(20-21) GB in Ru; LDA (VASP, on a learned potential's structure); specific grain-boundary energy: 1.14 J m-2